Crystal & Space group & System & Method & Remark & Result \\
\hline
Mg3MnO4 & Pmmm & - & PBEsol+SOC & - & max. atomic spin moment ms 4.317 μB; maximum magnitude of the site-projected orbital moment 0.001 μB \\
tetragonal Ge1 Mo1 N4 Na2 & I-4 & - & HSE & - & ΔEf -0.31 eV per atom \\
tetragonal Nb1 Ru3 & I4/mmm & - & LDA & - & volume per atom 14.1 Å³ per atom \\
V2Cu3Ni3 & Pmmm & +1.2% uniaxial strain along [010] & GGA-PBEsol & - & electronic DOS in a window of about ±0.2 eV centered on the Fermi energy 1.286 states/eV per atom; near-EF spin polarization 77.64 %; max. atomic spin moment ms 1.595 μB; E_strain 0.349 meV atom⁻¹; σ (uniaxial, tension positive) 0.968 GPa \\
orthorhombic Mg2 Mo1 O5 & Cmcm & - & TASK & - & calculated direct band gap 2.635 eV \\
monoclinic Al1 Cl4 Hg2 Tl1 & Cm & - & r²SCAN & - & ΔEf -1.19 eV per atom \\
ZrTiNi2Au2Al2 & P3m1 & - & PET-OMat-S (machine-learned potential) & - & lowest ω_opt(Γ) (< 0 if imaginary) 75.98 1/cm \\
cubic Pu1 Ru1 & Pm-3m & - & PET-OMat-S (machine-learned potential) & without LO-TO splitting & ω_max(Γ) 117 1/cm \\